DFT results

CuZn2GaS4 [I-42m] (+1.5% uniaxial strain along [001], other dimensions held) was studied in SCAN, where its calculated Eg^dir equals 1.677 eV.